[MVS] ZrNb4CrC6 in P2/m, neutral C vacancy (site 1 of 4), 24-atom cell (remark: not the ground state): average DOS within approximately ±0.4 eV of the Fermi level = 0.335 states/eV per atom, DOS spin polarization near E_F = 7.51 %
[PBEsol] BaHOI in Pnma, Y substituting for Ba, 1 in 8: substitution energy = 1.70 eV
[PBEsol] La₃HfSb₅ in P6₃/mcm: average DOS within approximately ±0.4 eV of the Fermi level = 0.314 states/eV per atom
[vdW-DF2] (112̄0)-oriented rhombohedral BaBiO₃ surface in R3̄, 12.4-Å-thick slab: electron affinity (EA) = 4.42 eV